Computed values

Compound	Symmetry	Method	Remark	RI	Optical birefringence
ZnGd2BaO5	Pnma	PBEsol	of the electrons alone, at long wavelengths	2.22	0.0326